DFT results

At the DFT (r2SCAN) level, tetragonal Ag2BeSnS4 [I-42m, #121] shows an electron Fröhlich coupling constant of 0.399, a polaronic binding energy of a conduction electron of 15 meV, a polaron-renormalized electron effective mass of 0.22 m₀, a Frohlich coupling strength for holes of 0.787, a polaronic binding energy of a hole of 29 meV and a hole effective mass including the polaron correction of 0.95 m₀.

At the DFT (r2SCAN) level, half-Heusler MgCuBi [F-43m] shows a mean linear expansion coefficient α at 1000 K of 18.5 ppm/K.

According to DFT (r2SCAN), NiAs-type CrSe has a F_vib including zero-point energy at 50 K of 26 meV atom⁻¹, a F_vib including zero-point energy at 100 K of 22 meV atom⁻¹, a F_vib including zero-point energy at 200 K of 1 meV atom⁻¹, a F_vib including zero-point energy at 298 K of -32 meV atom⁻¹, a F_vib including zero-point energy at 600 K of -175 meV atom⁻¹ and a F_vib including zero-point energy at 1000 K of -425 meV atom⁻¹.

According to r2SCAN+rVV10 and r2SCAN, orthorhombic In2Se3 [Imm2, #44] has an elastic stiffness constant C44 of 20.4 GPa, an elastic stiffness constant C55 of 22.1 GPa and an elastic stiffness constant C66 of 6.1 GPa.